DFT results

- Pm-3m Sc3InN(100) on Pnma SrCaSn(100): r2SCAN+rVV10 with HSE06 band edges (remark: this method failed a lab check: a barrier's change between two metals on one substrate) E_c − E_F at the interface -0.0634 eV, E_F − E_v at the interface 0.683 eV
- Ge (001)–Rh interface: r2SCAN with HSE06 band edges E_c − E_F at the interface 0.656 eV, E_F − E_v at the interface -0.00333 eV; vs expt.: Rh on Ge: Schottky barrier for electrons = 0.4 eV (300 K, n-type, highest reported value)
- Pm-3m ScRh3(100) on Fm-3m Al(100), fit 2: r2SCAN+rVV10 work of separation per unit area 6.32 J/m², minimum interfacial distance 2.49 Å, junction contact potential 0.655 eV
- InxGa1−xAs (x = 0.25)/AlxGa1−xAs (x = 0.125) heterostructure grown on GaAs(001): HSE06 + spin-orbit coupling conduction-band edge of the second layer above that of the first layer 0.309 eV, valence-band edge of the first layer above that of the second layer 0.181 eV, calculated bandgap of the first layer 0.950 eV, calculated bandgap of the second layer 1.44 eV
- AgAlSe2 (110) [I-42d] covered by RbLuO2 (10-11) [R-3m]: r2SCAN+rVV10 with HSE06 band edges valence-band edge of the film above that of the substrate -1.13 eV, conduction-band edge of the film above that of the substrate 1.73 eV
- Nb (110) [Im-3m]/B6P (01-12) [R-3m]: r2SCAN+rVV10 with HSE06 band edges (remark: this method failed a lab check: a barrier's change between two metals on one substrate) E_c − E_F at the interface 1.12 eV, E_F − E_v at the interface 2.08 eV
- Heusler Cu2HfAl (Fm-3m), (331) surface: DFT-r2SCAN surface formation energy 2.01 J/m²
- Ga2AsP (001) [P-4m2] [zincblende (100)]/ZrO2 (001) [P42/nmc]: r2SCAN+rVV10 work of separation per unit area 0.571 J/m², minimum interfacial distance 1.93 Å, interface dipole 0.568 eV
- Im-3m Mo(110) on P-43m Cu3NbSe4(100): r2SCAN+rVV10 (remark: this method failed a lab check: work of separation) work of separation per unit area 1.99 J/m²
- P-6m2 MoP(0001) on Fm-3m Ag(111), fit 3: r2SCAN+rVV10 work of separation per unit area 2.96 J/m², minimum interfacial distance 2.66 Å, junction contact potential -0.252 eV
- TiAl (001) [P4/mmm]/ScSe (100) [Fm-3m]: r2SCAN+rVV10 work of separation per unit area 2.80 J/m², minimum interfacial distance 2.77 Å, junction contact potential 1.61 eV
- I4/mmm MoSi2(101) on R-3c AlF3(0001): r2SCAN+rVV10 (remark: this method failed a lab check: work of separation) work of separation per unit area 0.554 J/m²
- MnGa (101) [P4/mmm]/La4Ti3O12 (01-12) [R-3]: r2SCAN+rVV10 (remark: this method failed a lab check: work of separation) work of separation per unit area 1.10 J/m²
- ZnTe (100) [F-43m]/Sr3Ti2O7 (001) [I4/mmm]: r2SCAN+rVV10 work of separation per unit area 0.757 J/m², minimum interfacial distance 1.92 Å, interface dipole 2.62 eV
- 1L-MoxW1−xS2 (x = 0.75)/1L-PtSeS: r2SCAN+rVV10 with HSE06 band edges conduction-band edge of the top layer above that of the bottom layer 0.517 eV
- CaAg (111) [Cmcm]/Zr (10-11) [P63/mmc]: r2SCAN+rVV10 work of separation per unit area 2.17 J/m², minimum interfacial distance 2.84 Å, junction contact potential -0.749 eV
- 1L-In2Se3-tet/1L-HfNCl: r2SCAN+rVV10 with HSE06 band edges conduction-band edge of the top layer above that of the bottom layer 0.117 eV
- RhSi (110) [P213]/LaLuO3 (100) [Pnma]: r2SCAN+rVV10 (remark: this method failed a lab check: work of separation) work of separation per unit area 1.53 J/m²
- SiO2 (100) [I-42d] covered by KF (100) [Fm-3m]: r2SCAN+rVV10 with HSE06 band edges valence-band edge of the film above that of the substrate 0.611 eV, conduction-band edge of the film above that of the substrate 1.18 eV
- Pd4S (110) [P-421c]/CdTe (110) [F-43m]: r2SCAN+rVV10 minimum interfacial distance 2.54 Å, interface dipole 0.313 eV
- 1L-SnSb2Te4/1L-MoTe2: r2SCAN+rVV10 with HSE06 band edges conduction-band edge of the top layer above that of the bottom layer -0.669 eV
- Cu2ZnSnS4 (100) [I-4] covered by Ta3I7 (001) [Cmce]: r2SCAN+rVV10 with HSE06 band edges valence-band edge of the film above that of the substrate -0.293 eV, conduction-band edge of the film above that of the substrate -0.379 eV
- LaTe (100) [Fm-3m]/Zr (0001) [P63/mmc]: r2SCAN+rVV10 work of separation per unit area 1.78 J/m², minimum interfacial distance 2.88 Å, junction contact potential -1.55 eV
- GaN/In0.25Al0.125Ga0.625N heterostructure grown on GaN(10−10): HSE06 + spin-orbit coupling conduction-band edge of the second layer above that of the first layer -0.482 eV, calculated bandgap of the first layer 3.22 eV, calculated bandgap of the second layer 2.54 eV